DFT results

compound & space group & method & calculated band gap [eV] \\
\hline
Hf2NS & P63/mmc & r2SCAN & 0.00 \\